| crystal | symmetry | system | method | volume [A^3/atom] |
|---|---|---|---|---|
| Nb3Ru | P4/mmm | - | PBEsol | 16.4 |
| PdRuSi2Zr | I-4m2 | - | LAK | 15.9 |
| LiLuS2 | P-3m1 | - | WC | 19.1 |
| Au3Fe | Pmmn | - | r²SCAN | 16.5 |
| TaPtS3Se | Pm | - | rVV10 | 20.5 |
| AsIn2O8V | Amm2 | - | r²SCAN | 13.4 |
| Ag2LaSb2Sr | P-3m1 | - | r²SCAN | 27.9 |
| AlV | R-3m | - | PBEsol | 14.2 |
| Ir3Li3Si2SnTi3 | Imm2 | biaxial ε∥ = +1.5%, (100) plane | PBEsol | 14.0 |
| InPdSn | F-43m | - | HSE06 | 22.1 |
| CNZr3 | R-3 | - | r²SCAN+SOC | 15.0 |
| NbPd2Sn | Fm-3m | - | TPSS | 17.1 |